{"compound": "TiSnTe", "space_group": "No. 129", "method": "DFT (r2SCAN)", "ρ [g/cm3]": 7.24, "energy relative to competing phases [meV per atom]": 125, "cohesive energy Ec [eV/atom]": 3.85, "total density of states (TDOS) at EF [per eV per atom]": 0.36}